La3Au4Si4 [P-4m2] was studied in r2SCAN, where its net spin moment equals 0.00 Bohr magnetons per atom.

NaPH2 [No. 70] was studied in r2SCAN, where its net spin moment equals 0.00 Bohr magnetons per atom.

Within PBE, MgZrNi2Sb2 [P-4m2] is found to have a net spin moment of 0.00 Bohr magnetons per atom.

B2O3-II was studied in r2SCAN+U, where its net spin moment equals 0.00 Bohr magnetons per atom.